First-principles data

Ti6Ru2Zn3Cd (space group I4mm) by DFT (r2SCAN) => longitudinal speed of sound in a polycrystal 5.764 km/s, transverse speed of sound in a polycrystal 3.098 km/s, elastic Debye temperature 413.0 K
tetragonal Rh8CuAu (space group P4/m) by DFT-PBEsol => longitudinal speed of sound in a polycrystal 5.776 km/s, transverse speed of sound in a polycrystal 3.148 km/s, elastic Debye temperature 437.2 K
monoclinic LuSc2S4 (space group C2/m) by DFT-PBEsol => longitudinal speed of sound in a polycrystal 5.352 km/s, transverse speed of sound in a polycrystal 3.240 km/s, elastic Debye temperature 391.9 K
monoclinic ordered Al0.75Ga0.25O (space group C2) by DFT-PBEsol => longitudinal speed of sound in a polycrystal 7.062 km/s, transverse speed of sound in a polycrystal 3.992 km/s, elastic Debye temperature 565.0 K
cubic ordered Zr3In0.5Ga0.5 (space group Pm-3) by SevenNet-l3i5 (machine-learned potential) => longitudinal speed of sound in a polycrystal 4.124 km/s, transverse speed of sound in a polycrystal 1.847 km/s, elastic Debye temperature 221.9 K
cubic Rb2SrOsO6 (space group Fm-3m) by DFT-PBEsol => longitudinal speed of sound in a polycrystal 4.824 km/s, transverse speed of sound in a polycrystal 2.660 km/s, elastic Debye temperature 351.3 K
CaIn2O4 (space group Fd-3m) by PET-MAD-S 1.6 (machine-learned potential) => longitudinal speed of sound in a polycrystal 5.850 km/s, transverse speed of sound in a polycrystal 2.736 km/s, elastic Debye temperature 378.4 K
monoclinic Ta2V4N3 (space group C2/m) by DFT-PBEsol => longitudinal speed of sound in a polycrystal 6.911 km/s, transverse speed of sound in a polycrystal 3.787 km/s, elastic Debye temperature 561.8 K
VAg4 (space group C2/m) by DFT (r2SCAN) => longitudinal speed of sound in a polycrystal 4.068 km/s, transverse speed of sound in a polycrystal 2.028 km/s, elastic Debye temperature 263.4 K
rhombohedral CrSnS2 (space group R-3m) by DFT-PBEsol (remark: not the ground state) => longitudinal speed of sound in a polycrystal 4.496 km/s, transverse speed of sound in a polycrystal 2.096 km/s, elastic Debye temperature 258.1 K
cubic Li2CuP (space group F-43m) by PET-OMat-S (machine-learned potential) => longitudinal speed of sound in a polycrystal 5.970 km/s, transverse speed of sound in a polycrystal 3.425 km/s, elastic Debye temperature 494.4 K
cubic TiMnRhPb (space group F-43m) by HISS => longitudinal speed of sound in a polycrystal 5.401 km/s, transverse speed of sound in a polycrystal 3.038 km/s, elastic Debye temperature 406.2 K
cubic antiperovskite Sr3NSb by DFT-PBEsol => longitudinal speed of sound in a polycrystal 4.655 km/s, transverse speed of sound in a polycrystal 2.915 km/s, elastic Debye temperature 317.8 K
orthorhombic NiPd5In2Sn4 (space group Immm) by DFT-PBEsol => longitudinal speed of sound in a polycrystal 4.422 km/s, transverse speed of sound in a polycrystal 2.198 km/s, elastic Debye temperature 272.7 K
cubic lithium fluoride (space group Fm-3m) by DFT-PBEsol => longitudinal speed of sound in a polycrystal 7.379 km/s, transverse speed of sound in a polycrystal 4.473 km/s, elastic Debye temperature 735.3 K; vs observed: longitudinal speed of sound = 7.144 km/s (rock salt, 295 K, adiabatic, Hill average from single-crystal constants, ultrasonic pulse), transverse speed of sound = 4.305 km/s (NaCl structure, polycrystal, derived from elastic constants and density, VRH average), Debye temperature = 730 K (approximate, at or below 40 K)
cubic NaCu2 (space group Fd-3m) by PET-MAD-S 1.6 (machine-learned potential) => longitudinal speed of sound in a polycrystal 4.547 km/s, transverse speed of sound in a polycrystal 2.550 km/s, elastic Debye temperature 341.2 K
tetragonal CsZnAs (space group P4/nmm) by DFT-PBEsol (remark: doubtful: two programs disagree under PBEsol) => longitudinal speed of sound in a polycrystal 2.733 km/s
triclinic ZnInGaSeS2Te (space group P1) by DFT-PBEsol => longitudinal speed of sound in a polycrystal 3.694 km/s, transverse speed of sound in a polycrystal 2.074 km/s, elastic Debye temperature 234.1 K
cubic HfRuCoAl (space group F-43m) by PET-OMat-S (machine-learned potential) => longitudinal speed of sound in a polycrystal 5.450 km/s, transverse speed of sound in a polycrystal 2.997 km/s, elastic Debye temperature 407.8 K
cubic ScCu5 (space group F-43m) by MACE-MPA-0 (machine-learned potential) => longitudinal speed of sound in a polycrystal 4.939 km/s, transverse speed of sound in a polycrystal 2.595 km/s, elastic Debye temperature 361.0 K
orthorhombic ordered In0.5Al0.5P0.5Sb0.5 (space group P2221) by DFT (LDA) => longitudinal speed of sound in a polycrystal 4.754 km/s, transverse speed of sound in a polycrystal 2.590 km/s, elastic Debye temperature 289.8 K
cubic Cs2PbZnF6 (space group Fm-3m) by PET-MAD-S 1.6+D3(BJ) (machine-learned potential) => longitudinal speed of sound in a polycrystal 3.939 km/s, transverse speed of sound in a polycrystal 2.041 km/s, elastic Debye temperature 259.8 K
cubic Rb2HgSe (space group Fm-3m) by SevenNet-0 (machine-learned potential) => longitudinal speed of sound in a polycrystal 2.264 km/s, transverse speed of sound in a polycrystal 1.157 km/s, elastic Debye temperature 116.4 K
cubic ScRhZn4 (space group F-43m) by SevenNet-0 (machine-learned potential) => longitudinal speed of sound in a polycrystal 3.981 km/s, transverse speed of sound in a polycrystal 1.356 km/s, elastic Debye temperature 184.7 K
cubic Ca3AlN (space group Pm-3m) by SevenNet-l3i5 (machine-learned potential) => longitudinal speed of sound in a polycrystal 6.672 km/s, transverse speed of sound in a polycrystal 3.860 km/s, elastic Debye temperature 444.6 K
monoclinic In6PSb4As (space group C2) by DFT-PBEsol => longitudinal speed of sound in a polycrystal 3.736 km/s, transverse speed of sound in a polycrystal 2.019 km/s, elastic Debye temperature 211.9 K
orthorhombic Ca2IrCuN2 (space group Pmmm) by DFT-PBEsol => longitudinal speed of sound in a polycrystal 5.452 km/s, transverse speed of sound in a polycrystal 2.971 km/s, elastic Debye temperature 395.0 K
orthorhombic Hf3SeS2 (space group Cmcm) by DFT-PBEsol => longitudinal speed of sound in a polycrystal 5.077 km/s, transverse speed of sound in a polycrystal 2.966 km/s, elastic Debye temperature 379.3 K
orthorhombic KRbCrH5 (space group Pmmm) by DFT-PBEsol (remark: not the ground state) => longitudinal speed of sound in a polycrystal 4.231 km/s, transverse speed of sound in a polycrystal 2.535 km/s, elastic Debye temperature 328.0 K
triclinic ordered Hf0.5Ti0.5Ta4Mo (space group P-1) by DFT (r2SCAN) => longitudinal speed of sound in a polycrystal 4.325 km/s, transverse speed of sound in a polycrystal 2.068 km/s, elastic Debye temperature 265.1 K
cubic Mo3Cu (space group Pm-3n) by DFT-PBEsol => longitudinal speed of sound in a polycrystal 6.283 km/s, transverse speed of sound in a polycrystal 3.261 km/s, elastic Debye temperature 447.2 K
SrPb4Se4S (space group Immm) by DFT-PBEsol => longitudinal speed of sound in a polycrystal 3.498 km/s, transverse speed of sound in a polycrystal 1.954 km/s, elastic Debye temperature 212.8 K